Simulation summary

| compound | space group | method | real dielectric function ε1(633 nm) | imaginary part of the dielectric function at 633 nm |
|---|---|---|---|---|
| calcium nickel oxide (CaNiO3) | I4/mcm | r2SCAN+U | -0.47 | 5.6 |
| Pr2Bi | I4/mmm | r2SCAN+rVV10 | 7.4 | 12 |